crystal & symmetry & system & theory & remark & result \\
\hline
hexagonal PtCr3 & P6_3/mmc & - & revTPSS & - & density of states within about 0.2 eV of the Fermi energy 1.175 states/eV per atom \\
orthorhombic ReB4 (rhenium tetraboride) & Immm & - & r2SCAN & - & density of states within about 0.2 eV of the Fermi energy 0.199 states/eV per atom \\
Co2Pd2Fe & R3m & - & revTPSS & - & density of states within about 0.2 eV of the Fermi energy 0.932 states/eV per atom; degree of spin polarisation around E_F -62.11 %; maximum local spin moment 2.771 Bohr magnetons \\
ZrWTe8 & P422 & - & PBE & - & density of states within about 0.2 eV of the Fermi energy 0.285 states/eV per atom \\
HfTaTi2Si4 & Pmmm & - & PBEsol & - & density of states within about 0.2 eV of the Fermi energy 0.564 states/eV per atom \\
cubic SnZn2Hg & F-43m & - & PBEsol & - & density of states within about 0.2 eV of the Fermi energy 0.388 states/eV per atom; mean Fermi velocity ⟨v_F⟩ 11.32 10⁵ m/s \\
tetragonal Ru2LaP2 & I4/mmm & +1.2% (110) biaxial strain & r2SCAN & - & density of states within about 0.2 eV of the Fermi energy 0.528 states/eV per atom; strain-induced change in total energy 4.294 meV/atom; half-trace of the in-plane stress tensor (compression negative) 3.178 GPa \\
delta′-Ti2N & I41/amd & -2% biaxial strain in the (100) plane & PBEsol & - & density of states within about 0.2 eV of the Fermi energy 0.441 states/eV per atom; strain-induced change in total energy 13.01 meV/atom; half-trace of the in-plane stress tensor (compression negative) -8.371 GPa \\
tetragonal ordered Zr0.5Ti0.5Se2 & P-4m2 & at 2 GPa & PBEsol & doubtful & density of states within about 0.2 eV of the Fermi energy 0.137 states/eV per atom \\
hexagonal MoTaSe4 & P-6m2 & - & r2SCAN+rVV10 & - & density of states within about 0.2 eV of the Fermi energy 0.408 states/eV per atom \\
hexagonal Pd6Ge2Si & P-6 & +1% (0001) biaxial strain & PBEsol & - & density of states within about 0.2 eV of the Fermi energy 0.210 states/eV per atom \\
ZrPtSe4 & P-3m1 & +1.6% biaxial strain in the (0001) plane & WC & - & density of states within about 0.2 eV of the Fermi energy 0.184 states/eV per atom \\
rhombohedral CrTiC2 & R-3m & -2.4% axial strain in the [0001] direction & PBE & - & density of states within about 0.2 eV of the Fermi energy 0.584 states/eV per atom; mean Fermi velocity ⟨v_F⟩ 2.607 10⁵ m/s; strain-induced change in total energy 7.910 meV/atom; σ_uniaxial (tensile > 0) -11.18 GPa \\
orthorhombic ordered Sn0.25Si0.75 & Pmma & lattice fixed to that of GeSi3 & WC & - & density of states within about 0.2 eV of the Fermi energy 0.118 states/eV per atom \\
orthorhombic SnZnTa2 & Pmmm & -0.8% (001) biaxial strain & SCAN & - & density of states within about 0.2 eV of the Fermi energy 0.489 states/eV per atom \\
tetragonal Hf2Ge2TeO & P4mm & - & PBEsol & - & density of states within about 0.2 eV of the Fermi energy 0.155 states/eV per atom \\
rhombohedral HgSiN2 & R3m & - & rVV10 & doubtful & density of states within about 0.2 eV of the Fermi energy 0.082 states/eV per atom \\
hexagonal Pt6GeSi2 & P-6 & +3% (0001) biaxial strain & PBEsol & - & density of states within about 0.2 eV of the Fermi energy 0.195 states/eV per atom; strain-induced change in total energy 12.62 meV/atom; half-trace of the in-plane stress tensor (compression negative) 4.428 GPa \\
Ba2HgCdO4 & P4/mmm & - & PBE+D3(BJ) & - & density of states within about 0.2 eV of the Fermi energy 0.150 states/eV per atom \\
Zr4InAlN2 & P-6m2 & -1% biaxial strain in the (0001) plane & PBEsol & - & density of states within about 0.2 eV of the Fermi energy 0.382 states/eV per atom; strain-induced change in total energy 2.770 meV/atom; half-trace of the in-plane stress tensor (compression negative) -2.701 GPa \\
orthorhombic VMnO4 & Cmmm & - & PBEsol & - & density of states within about 0.2 eV of the Fermi energy 0.484 states/eV per atom; degree of spin polarisation around E_F -27.80 %; maximum local spin moment 2.588 Bohr magnetons \\
CeTe3 (cerium tritelluride) & - & atomically thin sheet, +2% equibiaxial in-plane strain & WC & doubtful & density of states within about 0.2 eV of the Fermi energy 1.476 states/eV per atom; degree of spin polarisation around E_F 78.77 % \\
rhombohedral PtPdF6 & R-3 & - & PBEsol & - & density of states within about 0.2 eV of the Fermi energy 1.198 states/eV per atom \\
CaF2-type cobalt disilicide & - & - & rSCAN & - & density of states within about 0.2 eV of the Fermi energy 0.321 states/eV per atom; mean Fermi velocity ⟨v_F⟩ 8.005 10⁵ m/s \\
NiAs-type molybdenum mononitride & P6_3/mmc & at 2.5 GPa & optB86b-vdW & - & density of states within about 0.2 eV of the Fermi energy 0.475 states/eV per atom; mean Fermi velocity ⟨v_F⟩ 6.861 10⁵ m/s \\
orthorhombic PtIrMoW & Pmm2 & -2% axial strain in the [001] direction & revPBE & - & density of states within about 0.2 eV of the Fermi energy 0.516 states/eV per atom; mean Fermi velocity ⟨v_F⟩ 5.205 10⁵ m/s \\
cubic PtNi & Pm-3m & - & PBE & - & density of states within about 0.2 eV of the Fermi energy 1.743 states/eV per atom \\
trigonal HgNiAsBr & P3m1 & - & PBEsol & - & density of states within about 0.2 eV of the Fermi energy 0.298 states/eV per atom; mean Fermi velocity ⟨v_F⟩ 5.930 10⁵ m/s \\
rhombohedral Mn4CdS5 & R-3m & +0.75% (0001) biaxial strain & PBEsol & - & density of states within about 0.2 eV of the Fermi energy 0.463 states/eV per atom; degree of spin polarisation around E_F -19.66 %; maximum local spin moment 3.947 Bohr magnetons; half-trace of the in-plane stress tensor (compression negative) 0.902 GPa \\
Pd5ZnSe & P4/mmm & - & PBEsol & - & density of states within about 0.2 eV of the Fermi energy 0.250 states/eV per atom \\
tetragonal MoB (molybdenum monoboride) & I4_1/amd & +3% (100) biaxial strain & WC & - & density of states within about 0.2 eV of the Fermi energy 0.382 states/eV per atom \\
tetragonal HfCr2CN2 & I4/mmm & - & PBE & not the ground state & density of states within about 0.2 eV of the Fermi energy 0.575 states/eV per atom; degree of spin polarisation around E_F 63.79 %; maximum local spin moment 2.555 Bohr magnetons \\